Calculated properties

| Crystal | System | Theory | Remark | Result |
|---|---|---|---|---|
| clean Si(001)-(2×1) | reaction B2H6(g) → BH3* + BH3* (dissociative adsorption; the two halves go to opposite ends of two neighbouring dimers) at whichever two nearby dimer atoms give the lowest path (bare Si and bare Si), 2.36 nm² cell | r2SCAN+rVV10 | this method missed its lab check on barriers | ΔE‡ measured from the infinitely separated reactants -0.32 eV |
| cubic boron arsenide | nearest-neighbor V_B–H_i pair, charge 0, C3v symmetry, local vibrational mode: the 2nd highest of 2, a bend or wag of H across its bond to As, 2-fold degenerate, in a phonon gap | RPBE at r2SCAN's lattice | its lab check passed, but had no case like this | harmonic frequency calculated in the 64-atom host supercell with one k-point 462 cm-1 |
| an extra Ru atom in amorphous TiSi2O6 | mean over cells' lowest sites | HSE06 on r2SCAN geometries | not checked against measurements; a learned potential made the glass; an electronic state is unsure; charge or spin leaves the guest in some cells | (+1/0) CTL above the VBM 3.71 eV |
| amorphous indium zinc oxide with an atomic In:Zn ratio of 2:1 | Zn atom (bonded to 4 O; to 5 O without the defect; 2.34 Å from the defect) at an O vacancy (charge 0; the missing O was bonded to 3 In and 1 Zn; nearest metals In at 1.7 Å, In at 2.2 Å, Zn at 2.3 Å, In at 2.7 Å and Zn at 3.4 Å) | r2SCAN | not checked against measurements; a learned potential made the glass; it may ionize in a larger cell; with the core hole its sign may differ | initial-state Zn 1s core-level binding energy shift relative to the Zn average in the defect-free film 0.14 eV; initial-state contribution to the Zn 1s binding energy shift, referenced to the same atom with no defect present 0.50 eV |